Relaxed structures from a DFT study of interstitial H at the Σ3 (111)[1-10] symmetric tilt grain boundary in diamond-cubic Si

They can include metastable forms and reference structures, such as a clean host or a free molecule. Learned potentials proposed many of the starting structures, and made any amorphous part.

A periodic cell (HSi216, charge -1), relaxed in r2SCAN:
217
Lattice="16.3327 0 0 0 16.3327 0 0 0 16.3327" pbc="T T T"
Si 8.17 5.445 -0.001
Si 13.603 10.879 -0.001
Si 13.61 16.328 -0.002
Si 2.531 0.185 0.187
H 1.551 1.164 1.167
Si 14.981 1.349 1.352
Si 4.144 1.383 1.385
Si 9.525 1.356 1.358
Si 1.366 4.067 1.352
Si 6.811 4.088 1.359
Si 12.252 4.077 1.358
Si 4.083 6.799 1.358
Si 9.53 6.803 1.359
Si 14.971 6.797 1.358
Si 1.36 9.523 1.358
Si 6.807 9.522 1.358
Si 12.246 9.518 1.359
Si 4.092 12.246 1.353
Si 9.527 12.242 1.358
Si 14.96 12.238 1.359
Si 1.333 14.905 1.385
Si 6.803 14.957 1.353
Si 12.25 14.965 1.358
Si 2.729 2.709 2.712
Si 8.165 2.718 2.72
Si 13.615 2.709 2.711
Si 0.007 5.434 2.711
Si 5.441 5.439 2.725
Si 10.889 5.438 2.719
Si 2.721 8.16 2.719
Si 8.167 8.161 2.72
Si 13.611 8.159 2.719
Si 5.445 10.883 2.716
Si 10.887 10.882 2.72
Si 16.331 10.884 2.72
Si 2.724 13.58 2.726
Si 8.166 13.604 2.716
Si 13.61 13.607 2.725
Si 0.007 16.32 2.711
Si 5.469 16.324 2.726
Si 10.889 16.328 2.719
Si 1.367 1.349 4.07
Si 6.811 1.357 4.091
Si 12.252 1.355 4.08
Si 4.073 4.081 4.084
Si 9.527 4.078 4.081
Si 14.977 4.072 4.074
Si 1.36 6.797 4.08
Si 6.804 6.801 4.08
Si 12.251 6.798 4.08
Si 4.082 9.524 4.08
Si 9.526 9.523 4.081
Si 14.97 9.522 4.081
Si 1.359 12.238 4.091
Si 6.804 12.245 4.079
Si 12.247 12.245 4.08
Si 4.081 14.968 4.074
Si 9.525 14.967 4.08
Si 14.968 14.976 4.083
Si 0.007 2.709 5.436
Si 5.441 2.723 5.441
Si 10.889 2.716 5.44
Si 2.725 5.445 5.447
Si 8.164 5.439 5.442
Si 13.614 5.434 5.437
Si 0 8.159 5.44
Si 5.443 8.163 5.443
Si 10.888 8.16 5.441
Si 2.719 10.879 5.448
Si 8.164 10.884 5.442
Si 13.609 10.884 5.442
Si 5.441 13.608 5.438
Si 10.886 13.606 5.443
Si 16.326 13.607 5.441
Si 2.72 16.328 5.441
Si 8.17 16.329 5.448
Si 13.604 16.323 5.447
Si 4.083 1.356 6.801
Si 9.53 1.357 6.805
Si 14.971 1.355 6.8
Si 1.36 4.077 6.8
Si 6.804 4.078 6.804
Si 12.251 4.078 6.801
Si 4.081 6.806 6.808
Si 9.526 6.8 6.803
Si 14.971 6.798 6.801
Si 1.359 9.518 6.805
Si 6.803 9.525 6.805
Si 12.248 9.523 6.803
Si 4.082 12.245 6.803
Si 9.524 12.246 6.805
Si 14.971 12.245 6.804
Si 1.36 14.965 6.801
Si 6.803 14.967 6.803
Si 12.243 14.968 6.808
Si 2.721 2.717 8.163
Si 8.167 2.717 8.164
Si 13.611 2.716 8.162
Si 0 5.438 8.162
Si 5.443 5.44 8.165
Si 10.888 5.439 8.163
Si 2.722 8.166 8.168
Si 8.164 8.162 8.165
Si 13.61 8.16 8.163
Si -0.002 10.882 8.164
Si 5.442 10.886 8.167
Si 10.886 10.884 8.165
Si 2.72 13.606 8.165
Si 8.162 13.607 8.167
Si 13.609 13.606 8.165
Si -0.001 16.328 8.163
Si 5.443 16.328 8.164
Si 10.883 16.327 8.168
Si 1.36 1.356 9.526
Si 6.807 1.356 9.524
Si 12.246 1.357 9.521
Si 4.082 4.077 9.526
Si 9.526 4.079 9.525
Si 14.97 4.078 9.524
Si 1.359 6.803 9.521
Si 6.803 6.802 9.527
Si 12.248 6.8 9.525
Si 4.08 9.528 9.531
Si 9.524 9.524 9.527
Si 14.97 9.523 9.525
Si 1.36 12.242 9.524
Si 6.8 12.249 9.531
Si 12.247 12.246 9.527
Si 4.081 14.967 9.527
Si 9.521 14.969 9.531
Si 14.971 14.967 9.526
Si 5.445 2.713 10.885
Si 10.887 2.718 10.884
Si 16.331 2.718 10.886
Si 2.719 5.445 10.881
Si 8.164 5.44 10.887
Si 13.609 5.439 10.887
Si -0.002 8.161 10.884
Si 5.442 8.165 10.889
Si 10.886 8.162 10.887
Si 2.723 10.891 10.894
Si 8.163 10.886 10.888
Si 13.609 10.884 10.887
Si 0.002 13.604 10.885
Si 5.439 13.61 10.896
Si 10.884 13.607 10.889
Si 2.721 16.328 10.89
Si 8.157 16.326 10.894
Si 13.603 16.329 10.881
Si 4.092 1.35 12.248
Si 9.527 1.356 12.244
Si 14.96 1.357 12.24
Si 1.359 4.088 12.24
Si 6.804 4.077 12.247
Si 12.247 4.078 12.247
Si 4.082 6.8 12.248
Si 9.524 6.802 12.248
Si 14.971 6.801 12.247
Si 1.36 9.522 12.244
Si 12.247 9.525 12.248
Si 14.972 12.245 12.247
Si 1.366 14.957 12.248
Si 12.248 14.967 12.248
Si 6.8 9.529 12.252
Si 9.52 12.249 12.252
Si 4.07 12.261 12.263
Si 6.788 14.979 12.263
Si 2.724 2.723 13.583
Si 8.166 2.713 13.606
Si 13.61 2.723 13.61
Si 5.441 5.436 13.61
Si 10.886 5.44 13.609
Si 16.326 5.439 13.61
Si 2.72 8.162 13.608
Si 8.162 8.165 13.609
Si 13.609 8.163 13.609
Si 0.002 10.883 13.606
Si 5.439 10.893 13.612
Si 10.884 10.886 13.609
Si 2.74 13.638 13.641
Si 8.155 13.61 13.612
Si 13.613 13.608 13.61
Si 5.41 16.309 13.641
Si 10.887 16.328 13.608
Si 16.326 16.324 13.583
Si 1.333 1.383 14.907
Si 6.803 1.35 14.959
Si 12.25 1.356 14.968
Si 4.081 4.071 14.97
Si 9.525 4.077 14.969
Si 14.968 4.081 14.978
Si 1.36 6.799 14.968
Si 6.803 6.8 14.969
Si 12.243 6.805 14.97
Si 4.081 9.524 14.97
Si 9.521 9.528 14.971
Si 14.971 9.524 14.969
Si 1.366 12.246 14.959
Si 12.248 12.245 14.969
Si 6.788 12.261 14.981
Si 9.524 14.968 14.97
Si 14.977 14.968 14.97
Si 3.99 15.059 15.061
Si 0.007 2.709 16.322
Si 5.468 2.723 16.327
Si 10.889 2.717 16.33
Si 2.72 5.439 16.331
Si 13.604 5.445 16.326
Si -0.001 8.16 16.33
Si 5.443 8.162 16.331
Si 10.883 8.166 16.329
Si 2.721 10.887 16.331
Si 8.157 10.891 16.328
Si 5.41 13.638 16.312
Si 10.887 13.606 16.331
Si 16.326 13.58 16.327
Si 8.162 16.328 16.331

A periodic cell (HSi216, charge -1), relaxed in r2SCAN:
217
Lattice="16.3327 0 0 0 16.3327 0 0 0 16.3327" pbc="T T T"
Si 2.687 0.046 0.006
Si 8.131 0.044 -0.001
Si 13.577 0.046 0.006
Si 10.853 2.766 0.003
Si 16.3 2.769 0.009
Si 2.691 5.491 0.01
Si 8.133 5.489 0.006
Si 13.579 5.492 0.009
Si 5.412 8.211 0.008
Si 10.857 8.212 0.01
Si 16.302 8.215 0.012
Si 2.69 10.936 0.008
Si 8.133 10.932 0.007
Si 13.579 10.937 0.01
Si 5.411 13.657 0.006
Si 16.299 13.658 0.008
Si 6.749 4.129 1.345
Si 12.216 14.995 1.345
Si 4.046 1.407 1.365
Si 9.49 1.403 1.358
Si 14.937 1.409 1.37
Si 1.329 4.132 1.371
Si 12.215 4.128 1.365
Si 9.495 6.849 1.37
Si 4.052 6.853 1.37
Si 14.939 6.852 1.373
Si 1.33 9.575 1.372
Si 6.773 9.57 1.369
Si 12.218 9.573 1.371
Si 4.051 12.296 1.369
Si 9.494 12.291 1.365
Si 14.94 12.297 1.37
Si 1.325 15.019 1.369
Si 6.772 15.018 1.367
Si 5.404 0.044 2.726
Si 10.845 0.012 2.694
Si 16.297 0.049 2.732
Si 2.69 2.769 2.73
Si 8.099 2.758 2.694
Si 13.577 2.775 2.728
Si 5.41 5.489 2.728
Si 10.862 5.489 2.728
Si 16.301 5.493 2.733
Si 2.691 8.213 2.731
Si 8.136 8.21 2.732
Si 13.58 8.214 2.734
Si 5.411 10.932 2.728
Si 10.857 10.935 2.73
Si 16.301 10.937 2.731
Si 8.131 13.65 2.726
Si 2.686 13.657 2.728
Si 13.577 13.657 2.728
Si 12.227 1.346 4.027
Si 9.432 4.14 4.027
Si 1.329 1.409 4.091
Si 6.763 1.403 4.085
Si 4.05 4.13 4.09
Si 14.943 4.127 4.093
Si 6.774 6.85 4.09
Si 1.332 6.855 4.093
Si 12.213 6.855 4.094
Si 4.052 9.573 4.092
Si 9.496 9.574 4.091
Si 14.943 9.577 4.094
Si 1.328 12.297 4.092
Si 6.77 12.291 4.089
Si 12.217 12.295 4.09
Si 4.046 15.016 4.089
Si 9.49 15.009 4.085
Si 14.937 15.021 4.091
Si 10.602 2.515 5.199
Si 8.098 0.011 5.441
Si 5.407 2.766 5.449
Si 13.644 5.556 5.443
Si 5.398 13.644 5.447
Si 10.853 13.654 5.448
Si 2.69 0.047 5.452
Si 13.576 0.046 5.457
Si 16.306 2.773 5.455
Si 2.693 5.493 5.453
Si 8.133 5.489 5.457
Si 5.414 8.212 5.452
Si 10.86 8.219 5.456
Si 16.327 8.239 5.455
Si 2.694 10.941 5.452
Si 8.134 10.935 5.452
Si 13.581 10.938 5.454
Si 16.3 13.661 5.452
H 11.539 3.45 6.133
Si 9.431 1.345 6.823
Si 4.05 1.408 6.813
Si 14.942 1.412 6.809
Si 1.335 4.135 6.817
Si 6.769 4.128 6.811
Si 4.053 6.854 6.814
Si 9.499 6.855 6.808
Si 14.977 6.89 6.825
Si 1.345 9.59 6.818
Si 6.776 9.573 6.813
Si 12.222 9.58 6.817
Si 4.048 12.293 6.814
Si 9.495 12.295 6.812
Si 14.941 12.299 6.814
Si 1.328 15.021 6.814
Si 6.748 14.995 6.811
Si 12.215 15.015 6.81
Si 12.475 4.387 7.068
Si 5.41 0.046 8.172
Si 10.862 0.046 8.172
Si 16.301 0.051 8.175
Si 2.693 2.771 8.176
Si 8.132 2.775 8.172
Si 13.644 2.761 8.239
Si 5.414 5.492 8.175
Si 16.312 5.498 8.181
Si 10.848 5.555 8.239
Si 2.697 8.218 8.177
Si 8.139 8.213 8.175
Si 13.585 8.225 8.181
Si 5.415 10.936 8.174
Si 10.858 10.939 8.176
Si 16.305 10.943 8.177
Si 2.691 13.661 8.174
Si 8.133 13.657 8.172
Si 13.579 13.66 8.175
Si 1.332 1.412 9.538
Si 6.774 1.408 9.533
Si 12.213 1.412 9.537
Si 4.053 4.132 9.536
Si 9.498 4.126 9.537
Si 1.339 6.857 9.54
Si 6.778 6.852 9.534
Si 4.056 9.577 9.538
Si 9.498 9.577 9.537
Si 14.945 9.584 9.54
Si 1.331 12.302 9.538
Si 6.775 12.297 9.535
Si 12.219 12.299 9.536
Si 4.051 15.021 9.535
Si 9.495 15.02 9.532
Si 14.939 15.024 9.534
Si 14.977 4.143 9.572
Si 12.23 6.889 9.572
Si 2.691 0.049 10.896
Si 8.136 0.049 10.893
Si 13.58 0.052 10.896
Si 5.414 2.769 10.895
Si 10.86 2.773 10.901
Si 16.327 2.772 10.921
Si 2.697 5.494 10.9
Si 8.138 5.492 10.896
Si 13.585 5.498 10.908
Si 5.417 8.215 10.897
Si 10.859 8.239 10.921
Si 16.304 8.216 10.899
Si 2.692 10.938 10.897
Si 8.135 10.937 10.896
Si 13.581 10.943 10.9
Si 5.412 13.658 10.894
Si 10.857 13.66 10.895
Si 16.302 13.664 10.897
Si 4.052 1.41 12.256
Si 9.496 1.409 12.257
Si 14.943 1.412 12.259
Si 1.345 4.136 12.273
Si 6.775 4.132 12.257
Si 12.222 4.136 12.263
Si 4.056 6.855 12.259
Si 9.498 6.855 12.26
Si 14.944 6.857 12.267
Si 1.332 9.577 12.26
Si 6.777 9.575 12.258
Si 12.223 9.59 12.272
Si 4.053 12.298 12.258
Si 9.496 12.297 12.256
Si 14.943 12.302 12.259
Si 1.33 15.023 12.258
Si 6.773 15.019 12.254
Si 12.219 15.021 12.256
Si 5.411 0.046 13.614
Si 10.857 0.047 13.618
Si 16.3 0.049 13.619
Si 2.694 2.77 13.623
Si 8.134 2.769 13.618
Si 13.581 2.77 13.62
Si 5.414 5.491 13.619
Si 10.858 5.493 13.621
Si 16.305 5.494 13.625
Si 2.692 8.214 13.62
Si 8.135 8.213 13.619
Si 13.581 8.218 13.625
Si 5.413 10.936 13.618
Si 10.857 10.94 13.622
Si 16.302 10.938 13.62
Si 2.69 13.659 13.618
Si 8.133 13.657 13.614
Si 13.579 13.661 13.618
Si 1.328 1.41 14.98
Si 6.77 1.407 14.974
Si 12.218 1.408 14.978
Si 4.048 4.132 14.976
Si 9.495 4.131 14.978
Si 14.941 4.132 14.981
Si 1.332 6.855 14.984
Si 6.775 6.853 14.98
Si 12.219 6.854 14.981
Si 4.053 9.575 14.981
Si 9.497 9.573 14.98
Si 14.943 9.577 14.984
Si 1.33 12.298 14.981
Si 6.774 12.296 14.979
Si 12.219 12.294 14.976
Si 4.051 15.019 14.979
Si 9.494 15.016 14.974
Si 14.94 15.021 14.98
Si 5.398 2.764 16.326
Si 10.852 13.644 16.326

A periodic cell (HSi216, charge -1), relaxed in r2SCAN:
217
Lattice="16.3327 0 0 0 16.3327 0 0 0 16.3327" pbc="T T T"
Si 0.005 2.71 0.001
Si 2.73 10.888 0.001
Si 5.441 13.599 0.001
Si 13.619 16.324 0.001
H 0.191 16.138 0.186
Si 1.172 15.156 1.168
Si 14.979 1.35 1.363
Si 4.107 1.365 1.359
Si 9.527 1.359 1.356
Si 1.359 4.081 1.355
Si 6.809 4.087 1.354
Si 12.243 4.086 1.36
Si 4.081 6.804 1.355
Si 9.521 6.808 1.357
Si 14.97 6.802 1.356
Si 1.359 9.529 1.356
Si 6.796 9.533 1.358
Si 12.242 9.52 1.355
Si 9.525 12.248 1.356
Si 14.964 12.222 1.36
Si 4.05 12.279 1.375
Si 6.8 14.97 1.356
Si 12.248 14.97 1.355
Si 2.631 13.698 2.627
Si 2.719 2.713 2.716
Si 8.164 2.719 2.717
Si 13.607 2.722 2.708
Si -0.001 5.441 2.719
Si 5.442 5.442 2.717
Si 10.882 5.447 2.716
Si 2.72 8.166 2.716
Si 8.159 8.17 2.715
Si 13.61 8.165 2.717
Si 0.004 10.887 2.727
Si 5.427 10.902 2.705
Si 10.887 10.887 2.717
Si 8.163 13.609 2.716
Si 13.616 13.61 2.716
Si 5.441 16.325 2.727
Si 10.888 16.33 2.719
Si 16.306 0.024 2.778
Si 1.378 12.279 4.046
Si 4.049 14.951 4.046
Si 1.363 1.365 4.104
Si 6.804 1.355 4.08
Si 12.248 1.364 4.076
Si 4.079 4.078 4.076
Si 9.524 4.082 4.078
Si 14.965 4.081 4.076
Si 1.359 6.804 4.078
Si 6.801 6.806 4.077
Si 12.247 6.805 4.078
Si 4.077 9.535 4.074
Si 9.522 9.528 4.077
Si 14.974 9.525 4.08
Si 12.251 12.25 4.076
Si 6.794 12.251 4.074
Si 9.525 14.97 4.078
Si 14.964 14.967 4.103
Si 13.599 -0.002 5.446
Si 5.442 2.718 5.439
Si 10.886 2.719 5.439
Si 16.33 2.73 5.446
Si 2.72 5.442 5.438
Si 8.162 5.444 5.438
Si 13.609 5.443 5.439
Si 5.438 8.171 5.435
Si 10.885 8.166 5.438
Si 16.331 8.163 5.442
Si 2.708 10.902 5.423
Si 8.158 10.891 5.435
Si 13.61 10.887 5.439
Si 0.004 13.599 5.438
Si 5.426 13.621 5.423
Si 10.887 13.608 5.438
Si 2.73 16.325 5.438
Si 8.165 16.33 5.442
Si 4.083 1.355 6.801
Si 9.526 1.359 6.802
Si 14.969 1.36 6.8
Si 1.358 4.087 6.805
Si 6.803 4.082 6.799
Si 12.248 4.081 6.8
Si 4.08 6.806 6.797
Si 9.525 6.804 6.8
Si 14.969 6.803 6.802
Si 1.361 9.533 6.793
Si 6.801 9.528 6.798
Si 12.247 9.526 6.799
Si 9.522 12.248 6.797
Si 14.974 12.246 6.801
Si 4.078 12.251 6.79
Si 1.359 14.97 6.797
Si 6.796 14.968 6.793
Si 12.242 14.971 6.805
Si 10.884 -0.002 8.165
Si 2.72 2.719 8.16
Si 8.165 2.721 8.161
Si 13.609 2.72 8.162
Si 5.441 5.444 8.159
Si 10.886 5.442 8.161
Si 16.33 5.444 8.165
Si 2.718 8.17 8.156
Si 8.163 8.166 8.16
Si 13.608 8.164 8.161
Si -0.002 10.884 8.162
Si 5.438 10.891 8.155
Si 10.885 10.888 8.159
Si 2.72 13.609 8.159
Si 8.159 13.611 8.156
Si 13.61 13.609 8.16
Si -0.001 16.33 8.161
Si 5.445 16.331 8.162
Si 1.359 1.359 9.524
Si 6.805 1.359 9.523
Si 12.249 1.358 9.525
Si 4.081 4.082 9.521
Si 9.527 4.081 9.523
Si 14.971 4.08 9.525
Si 1.36 6.807 9.518
Si 6.803 6.804 9.522
Si 12.248 6.802 9.523
Si 4.08 9.528 9.519
Si 9.525 9.526 9.522
Si 14.97 9.524 9.523
Si 1.359 12.248 9.522
Si 6.801 12.248 9.519
Si 12.247 12.248 9.521
Si 4.081 14.97 9.522
Si 9.521 14.969 9.518
Si 14.97 14.97 9.524
Si 8.168 -0.002 10.881
Si -0.001 2.719 10.887
Si 5.442 2.719 10.883
Si 10.889 2.72 10.886
Si 2.72 5.447 10.879
Si 8.164 5.442 10.883
Si 13.609 5.44 10.886
Si 5.441 8.166 10.882
Si 10.887 8.165 10.883
Si 16.33 8.16 10.881
Si 2.72 10.887 10.883
Si 8.162 10.888 10.882
Si 13.61 10.887 10.882
Si -0.001 13.607 10.885
Si 5.441 13.608 10.884
Si 10.882 13.609 10.878
Si 2.722 16.33 10.885
Si 13.61 16.33 10.887
Si 4.08 1.364 12.245
Si 9.528 1.358 12.246
Si 14.978 1.351 12.25
Si 1.364 4.086 12.239
Si 6.803 4.081 12.245
Si 12.253 4.076 12.249
Si 4.081 6.805 12.244
Si 9.527 6.802 12.245
Si 14.971 6.801 12.246
Si 1.358 9.52 12.238
Si 6.803 9.527 12.244
Si 12.248 9.526 12.245
Si 4.079 12.25 12.248
Si 9.524 12.248 12.244
Si 14.965 12.249 12.245
Si 1.358 14.97 12.245
Si 6.808 14.971 12.239
Si 12.243 14.965 12.239
Si 2.711 2.722 13.604
Si 8.165 2.72 13.605
Si 13.615 2.714 13.612
Si -0.001 5.439 13.606
Si 5.442 5.443 13.606
Si 10.889 5.44 13.606
Si 2.72 8.165 13.606
Si 8.165 8.164 13.605
Si 13.609 8.163 13.605
Si 5.442 10.887 13.607
Si 10.886 10.887 13.606
Si 16.33 10.88 13.595
Si 2.719 13.61 13.612
Si 8.163 13.609 13.606
Si 13.607 13.618 13.604
Si 0.004 16.324 13.616
Si 5.449 16.331 13.595
Si 10.89 16.33 13.606
Si 1.366 1.35 14.976
Si 6.803 1.36 14.966
Si 12.253 1.351 14.975
Si 4.08 4.081 14.961
Si 9.528 4.08 14.968
Si 14.978 4.076 14.975
Si 1.359 6.802 14.967
Si 6.805 6.803 14.966
Si 12.249 6.801 14.968
Si 4.083 9.524 14.97
Si 9.526 9.524 14.966
Si 14.969 9.525 14.966
Si 1.362 12.222 14.961
Si 6.804 12.246 14.97
Si 12.248 12.249 14.961
Si 4.106 14.966 14.961
Si 9.527 14.969 14.967
Si 14.979 14.962 14.976
Si 2.782 0.024 16.302
Si 5.449 2.731 16.327
Si 10.89 2.719 16.328
Si 2.722 5.441 16.328
Si 8.169 5.445 16.327
Si 13.61 5.439 16.328
Si -0.001 8.165 16.328
Si 5.445 8.163 16.328
Si 10.884 8.16 16.327
Si 8.165 10.884 16.328
Si 13.598 10.88 16.327
Si 16.305 13.546 16.302
Si 10.888 13.607 16.328
Si 8.164 16.33 16.328

A periodic cell (HSi216, charge -1), relaxed in r2SCAN:
217
Lattice="16.3327 0 0 0 16.3327 0 0 0 16.3327" pbc="T T T"
Si 2.721 0 0.005
Si 13.608 -0.002 0.006
Si -0.001 2.722 0.005
Si 5.443 2.72 0.001
Si 10.887 2.72 0.007
Si 2.722 5.444 0.004
Si 8.166 5.445 0.006
Si 13.61 5.444 0.005
Si 5.444 8.167 0.006
Si 10.891 8.167 0.004
Si 16.33 8.166 0.001
Si 2.723 10.889 0.006
Si 8.165 10.888 0.007
Si 13.604 10.887 0.01
Si 5.444 13.614 0.004
Si 10.884 13.606 0.011
Si 16.331 13.609 0.007
Si 8.164 16.327 0.01
Si 4.082 1.362 1.364
Si 9.526 1.358 1.369
Si 14.97 1.36 1.367
Si 1.361 4.083 1.367
Si 6.803 4.077 1.361
Si 12.248 4.083 1.367
Si 4.082 6.805 1.366
Si 9.529 6.809 1.365
Si 14.971 6.805 1.364
Si 1.354 9.526 1.361
Si 6.805 9.527 1.37
Si 12.242 9.53 1.373
Si 9.523 12.246 1.376
Si 14.968 12.249 1.369
Si 4.087 12.252 1.365
Si 1.36 14.971 1.367
Si 6.807 14.964 1.373
Si 12.247 14.97 1.368
Si 5.444 0.001 2.724
Si 2.722 2.721 2.727
Si 8.166 2.722 2.728
Si 13.608 2.721 2.728
Si 5.443 5.434 2.72
Si 10.888 5.446 2.727
Si 16.331 5.445 2.727
Si 2.711 8.166 2.72
Si 8.176 8.172 2.728
Si 13.611 8.167 2.724
Si 0 10.889 2.728
Si 5.45 10.899 2.728
Si 10.872 10.877 2.743
Si 2.724 13.611 2.727
Si 8.154 13.595 2.743
Si 13.604 13.606 2.731
Si 10.884 16.327 2.731
Si 16.331 16.331 2.728
Si 1.36 1.36 4.088
Si 6.804 1.361 4.088
Si 12.246 1.358 4.089
Si 4.077 4.084 4.09
Si 9.525 4.087 4.09
Si 14.97 4.083 4.088
Si 1.361 6.8 4.09
Si 6.808 6.8 4.063
Si 12.25 6.809 4.086
Si 4.077 9.531 4.063
Si 9.494 9.546 4.12
Si 14.971 9.527 4.088
Si 1.364 12.248 4.09
Si 6.824 12.217 4.121
Si 12.239 12.246 4.092
Si 4.087 14.973 4.086
Si 9.523 14.962 4.092
Si 14.968 14.969 4.089
Si 2.722 -0.001 5.449
Si 5.444 2.724 5.448
Si 10.887 2.723 5.449
Si 16.327 2.717 5.45
Si 13.609 5.445 5.449
Si 5.417 8.14 5.387
Si 0.001 8.167 5.447
Si 10.887 8.173 5.439
Si 13.608 10.888 5.45
Si 0 13.61 5.449
Si 5.45 13.609 5.439
Si 8.165 16.331 5.45
Si 2.719 5.441 5.458
Si 8.165 5.451 5.45
Si 8.074 10.796 5.541
Si 2.728 10.888 5.45
Si 10.872 13.595 5.461
Si 13.605 16.327 5.451
Si 4.083 1.362 6.81
Si 9.527 1.361 6.811
Si 14.967 1.357 6.809
Si 1.355 4.078 6.806
Si 6.804 4.084 6.811
Si 12.254 4.077 6.812
Si 4.091 6.813 6.802
Si 9.553 6.8 6.807
Si 14.972 6.806 6.81
Si 1.361 9.527 6.811
Si 12.245 9.527 6.81
Si 9.494 12.217 6.791
Si 14.971 12.25 6.811
Si 4.077 12.275 6.807
Si 1.354 14.977 6.812
Si 6.805 14.968 6.81
Si 12.241 14.964 6.808
Si 6.615 9.337 7
H 5.636 8.357 7.98
Si 5.444 -0.001 8.171
Si 10.891 0.001 8.171
Si 16.33 0.004 8.172
Si 2.722 2.726 8.171
Si 8.167 2.724 8.171
Si 13.614 2.72 8.172
Si 0.003 5.445 8.171
Si 10.895 5.434 8.172
Si 5.45 5.455 8.165
Si 8.228 8.14 8.198
Si 2.732 8.173 8.165
Si 13.609 8.167 8.171
Si 0.001 10.89 8.171
Si 10.886 10.898 8.165
Si 5.417 10.95 8.198
Si 2.711 13.617 8.172
Si 8.176 13.609 8.165
Si 13.611 13.614 8.171
Si 1.362 1.363 9.531
Si 6.805 1.362 9.532
Si 12.251 1.362 9.533
Si 4.091 4.089 9.524
Si 9.525 4.084 9.537
Si 14.973 4.085 9.531
Si 1.366 6.814 9.524
Si 6.813 6.814 9.524
Si 12.249 6.805 9.533
Si 4.091 9.535 9.524
Si 9.553 9.531 9.538
Si 14.972 9.528 9.532
Si 1.361 12.248 9.538
Si 6.808 12.275 9.538
Si 12.25 12.252 9.528
Si 4.082 14.971 9.533
Si 9.529 14.973 9.528
Si 14.971 14.974 9.533
Si 2.722 0.001 10.893
Si 8.166 -0.001 10.892
Si 13.61 0 10.894
Si 0.002 2.725 10.893
Si 5.444 2.726 10.893
Si 10.888 2.721 10.893
Si 8.157 5.442 10.896
Si 13.611 5.444 10.893
Si 2.728 5.451 10.887
Si 0.003 8.167 10.893
Si 5.45 8.173 10.882
Si 10.895 8.166 10.904
Si 2.719 10.879 10.896
Si 8.165 10.888 10.886
Si 13.609 10.889 10.892
Si -0.002 13.611 10.893
Si 5.444 13.617 10.903
Si 10.888 13.611 10.892
Si 1.366 4.088 12.249
Si 4.091 6.814 12.249
Si 4.084 1.363 12.253
Si 9.526 1.36 12.255
Si 14.972 1.362 12.254
Si 6.809 4.078 12.26
Si 12.248 4.083 12.254
Si 9.525 6.8 12.254
Si 14.973 6.806 12.253
Si 1.355 9.532 12.26
Si 6.804 9.527 12.254
Si 12.254 9.526 12.261
Si 4.077 12.248 12.254
Si 9.525 12.248 12.251
Si 14.97 12.249 12.255
Si 1.361 14.971 12.254
Si 6.803 14.977 12.26
Si 12.248 14.971 12.255
Si -0.001 0 13.615
Si 5.443 0.004 13.618
Si 2.722 2.724 13.613
Si 8.165 2.717 13.621
Si 13.61 2.722 13.616
Si 0.002 5.445 13.613
Si 5.444 5.445 13.612
Si 10.888 5.445 13.617
Si 2.723 8.167 13.612
Si 8.168 8.167 13.614
Si 13.614 8.166 13.618
Si 5.444 10.89 13.614
Si 10.887 10.889 13.615
Si 16.327 10.888 13.621
Si 2.723 13.61 13.616
Si 8.166 13.61 13.615
Si 13.608 13.61 13.617
Si 10.887 16.331 13.617
Si 1.361 1.362 14.975
Si 6.806 1.357 14.981
Si 12.248 1.36 14.977
Si 4.084 4.085 14.974
Si 9.527 4.083 14.978
Si 14.972 4.084 14.975
Si 1.362 6.807 14.974
Si 6.805 6.806 14.975
Si 12.251 6.805 14.976
Si 4.083 9.528 14.975
Si 9.527 9.527 14.977
Si 14.967 9.529 14.981
Si 1.36 12.249 14.978
Si 6.804 12.25 14.977
Si 12.246 12.249 14.98
Si 4.082 14.974 14.976
Si 9.526 14.969 14.98
Si 14.971 14.971 14.977
